Q: What does r2SCAN give for ordered Sr$_{0.75}$Ca$_{0.25}$ (#221)?
A: The average interband dielectric loss factor ε″ over the 800–2500 nm band is 24.

Task: estimate the r2SCAN result for MgAu12Al6 (R-3).
Answer: average interband dielectric loss factor ε″ over the 800–2500 nm band 63

Task: estimate the r2SCAN result for ZrAgAuZn (F-43m).
Answer: average interband dielectric loss factor ε″ over the 800–2500 nm band 30

Task: estimate the r2SCAN+rVV10 result for Y$_{2}$MnFe (#160).
Answer: average interband dielectric loss factor ε″ over the 800–2500 nm band 30

Task: estimate the r2SCAN result for PdCu$_{5}$Au$_{2}$ (#139).
Answer: average interband dielectric loss factor ε″ over the 800–2500 nm band 27

Q: What does r2SCAN give for BaMgGa (#62)?
A: The average interband dielectric loss factor ε″ over the 800–2500 nm band is 24.

Q: What does r2SCAN give for MgZn2-type TmTc2?
A: The average interband dielectric loss factor ε″ over the 800–2500 nm band is 64.

Task: estimate the r2SCAN result for Ti$_{2}$Co$_{3}$ (#139).
Answer: average interband dielectric loss factor ε″ over the 800–2500 nm band 25